| compound | symmetry | system | functional | remark | result |
|---|---|---|---|---|---|
| zincblende AsGa | - | (H$_{i}$ + Si$_{Ga}$) complex, most favourable atomic arrangement for each defect charge | DFT-HSE06 | - | minimum principal component of the elastic dipole tensor for q = 0 (positive = expansive) -1.3 eV; middle principal value of the elastic dipole tensor P$_{ij}$ at q = 0 (positive = expands the crystal) -0.4 eV; largest principal value of the elastic dipole tensor in charge state 0 (positive for lattice expansion) -0.4 eV |
| cubic O$_{3}$Sc$_{2}$ | Ia-3 | Ti$_{i}$, in the lowest-lying minimum on its diffusion path | DFT-PBEsol | the supercell may bias an open shell's anisotropy; not checked against measurements | lowest diagonal component of the elastic dipole tensor in its principal axes, for charge state +2 and a Fermi level at the valence band edge (positive if it swells the crystal) 11.1 eV; middle of the three eigenvalues of the elastic dipole P, charge state q = +2, Fermi level pinned at the VBM, P > 0 for expansion 11.1 eV; largest principal elastic dipole component, q = +2, Fermi level referenced to and set at the VBM (positive sign for lattice dilation) 14.7 eV |
| HfO2 | Pca21 | Si on Hf's site next to Ti on Hf's site, in its lowest form at each charge | DFT-HSE06 | the spin is unsure; not checked against measurements | lowest diagonal component of the elastic dipole tensor in its principal axes, for charge state -2 and a Fermi level at the valence band edge (positive if it swells the crystal) 1.2 eV; middle of the three eigenvalues of the elastic dipole P, charge state q = -2, Fermi level pinned at the VBM, P > 0 for expansion 5.7 eV; largest principal elastic dipole component, q = -2, Fermi level referenced to and set at the VBM (positive sign for lattice dilation) 9.4 eV |
| rhombohedral LaAlO3 | R-3c | Hf on Al's site next to interstitial H, in its lowest form at each charge | DD-r²SCAN | rough, as the host's stress is far from linear; not checked against measurements | minimum principal component of the elastic dipole tensor for q = 0 (positive = expansive) 16.2 eV; middle principal value of the elastic dipole tensor P$_{ij}$ at q = 0 (positive = expands the crystal) 25.2 eV; largest principal value of the elastic dipole tensor in charge state 0 (positive for lattice expansion) 38.6 eV |
| wurtzite OZn | P6$_{3}$mc | (V$_{Zn}$ + In$_{Zn}$) complex, most favourable atomic arrangement for each defect charge | DFT-r2SCAN | not checked against measurements | lowest diagonal component of the elastic dipole tensor in its principal axes, for charge state -1 and a Fermi level at the valence band edge (positive if it swells the crystal) -2.2 eV; middle of the three eigenvalues of the elastic dipole P, charge state q = -1, Fermi level pinned at the VBM, P > 0 for expansion 5.5 eV; largest principal elastic dipole component, q = -1, Fermi level referenced to and set at the VBM (positive sign for lattice dilation) 5.7 eV |
| rutile SnO2 | P42/mnm | interstitial Ru, in the lowest form on its migration path | DFT-r2SCAN | a rival form or path lies close; the supercell may bias an open shell's anisotropy; not checked against measurements | lowest diagonal component of the elastic dipole tensor in its principal axes, for charge state +2 and a Fermi level at the valence band edge (positive if it swells the crystal) 7.1 eV; middle of the three eigenvalues of the elastic dipole P, charge state q = +2, Fermi level pinned at the VBM, P > 0 for expansion 8.7 eV; largest principal elastic dipole component, q = +2, Fermi level referenced to and set at the VBM (positive sign for lattice dilation) 22.6 eV |
| beta-N$_{4}$Si$_{3}$ | - | (P$_{Si}$ + Hf$_{Si}$) complex, most favourable atomic arrangement for each defect charge | DD-r²SCAN | not checked against measurements | lowest diagonal component of the elastic dipole tensor in its principal axes, for charge state -3 and a Fermi level at the valence band edge (positive if it swells the crystal) 9.7 eV; middle of the three eigenvalues of the elastic dipole P, charge state q = -3, Fermi level pinned at the VBM, P > 0 for expansion 25.9 eV; largest principal elastic dipole component, q = -3, Fermi level referenced to and set at the VBM (positive sign for lattice dilation) 37.5 eV |
| diamond-cubic Ge | Fd-3m | (V$_{Ge}$ + Bi$_{Ge}$) complex, most favourable atomic arrangement for each defect charge | DFT-r2SCAN | the spin is unsure | lowest diagonal component of the elastic dipole tensor in its principal axes, for charge state -1 and a Fermi level at the valence band edge (positive if it swells the crystal) -2.4 eV; middle of the three eigenvalues of the elastic dipole P, charge state q = -1, Fermi level pinned at the VBM, P > 0 for expansion -2.4 eV; largest principal elastic dipole component, q = -1, Fermi level referenced to and set at the VBM (positive sign for lattice dilation) -1.2 eV |
| wurtzite GaN | - | (P$_{N}$ + Mg$_{Ga}$) complex, most favourable atomic arrangement for each defect charge | DFT-HSE06 | not checked against measurements | minimum principal component of the elastic dipole tensor for q = 0 (positive = expansive) 12.4 eV; middle principal value of the elastic dipole tensor P$_{ij}$ at q = 0 (positive = expands the crystal) 24.1 eV; largest principal value of the elastic dipole tensor in charge state 0 (positive for lattice expansion) 24.1 eV |
| cuprite Cu$_{2}$O | - | Pd$_{i}$, in the lowest-lying minimum on its diffusion path | DFT-r2SCAN | a rival form or path lies close; not checked against measurements | minimum principal component of the elastic dipole tensor for q = 0 (positive = expansive) 3.4 eV; middle principal value of the elastic dipole tensor P$_{ij}$ at q = 0 (positive = expands the crystal) 4.4 eV; largest principal value of the elastic dipole tensor in charge state 0 (positive for lattice expansion) 9.1 eV |
| O$_{4}$SiZr | I4$_{1}$/amd | (V$_{O}$ + Y$_{Zr}$) complex, most favourable atomic arrangement for each defect charge | DFT-HSE06 | not checked against measurements | lowest diagonal component of the elastic dipole tensor in its principal axes, for charge state +1 and a Fermi level at the valence band edge (positive if it swells the crystal) 4.8 eV; middle of the three eigenvalues of the elastic dipole P, charge state q = +1, Fermi level pinned at the VBM, P > 0 for expansion 10.9 eV; largest principal elastic dipole component, q = +1, Fermi level referenced to and set at the VBM (positive sign for lattice dilation) 19.3 eV |
| low quartz (O$_{2}$Si) | - | (O$_{i}$ + Ge$_{Si}$) complex, most favourable atomic arrangement for each defect charge | DFT-r2SCAN | the supercell may bias an open shell's anisotropy; not checked against measurements | lowest diagonal component of the elastic dipole tensor in its principal axes, for charge state -1 and a Fermi level at the valence band edge (positive if it swells the crystal) 0.2 eV; middle of the three eigenvalues of the elastic dipole P, charge state q = -1, Fermi level pinned at the VBM, P > 0 for expansion 2.8 eV; largest principal elastic dipole component, q = -1, Fermi level referenced to and set at the VBM (positive sign for lattice dilation) 7.3 eV |
| cubic diamond (C) | - | (N$_{C}$ + Al$_{C}$) complex, most favourable atomic arrangement for each defect charge | DFT-HSE06 | - | lowest diagonal component of the elastic dipole tensor in its principal axes, for charge state -1 and a Fermi level at the valence band edge (positive if it swells the crystal) 23.2 eV; middle of the three eigenvalues of the elastic dipole P, charge state q = -1, Fermi level pinned at the VBM, P > 0 for expansion 27.2 eV; largest principal elastic dipole component, q = -1, Fermi level referenced to and set at the VBM (positive sign for lattice dilation) 49.0 eV |
| cubic O$_{3}$Y$_{2}$ | - | Fe$_{Y}$, most favourable atomic arrangement for each defect charge | DD-r²SCAN | the supercell may bias an open shell's anisotropy; not checked against measurements | lowest diagonal component of the elastic dipole tensor in its principal axes, for charge state +1 and a Fermi level at the valence band edge (positive if it swells the crystal) -19.0 eV; middle of the three eigenvalues of the elastic dipole P, charge state q = +1, Fermi level pinned at the VBM, P > 0 for expansion -13.3 eV; largest principal elastic dipole component, q = +1, Fermi level referenced to and set at the VBM (positive sign for lattice dilation) -11.1 eV |
| wurtzite AlN | P6$_{3}$mc | (V$_{N}$ + S$_{N}$) complex, most favourable atomic arrangement for each defect charge | DFT-HSE06 | not checked against measurements | lowest diagonal component of the elastic dipole tensor in its principal axes, for charge state +1 and a Fermi level at the valence band edge (positive if it swells the crystal) 8.7 eV; middle of the three eigenvalues of the elastic dipole P, charge state q = +1, Fermi level pinned at the VBM, P > 0 for expansion 14.3 eV; largest principal elastic dipole component, q = +1, Fermi level referenced to and set at the VBM (positive sign for lattice dilation) 23.0 eV |
| zincblende SZn | - | B$_{i}$, in the lowest-lying minimum on its diffusion path | DD-r²SCAN | a rival form or path lies close; not checked against measurements | lowest diagonal component of the elastic dipole tensor in its principal axes, for charge state +3 and a Fermi level at the valence band edge (positive if it swells the crystal) 18.9 eV; middle of the three eigenvalues of the elastic dipole P, charge state q = +3, Fermi level pinned at the VBM, P > 0 for expansion 18.9 eV; largest principal elastic dipole component, q = +3, Fermi level referenced to and set at the VBM (positive sign for lattice dilation) 21.6 eV |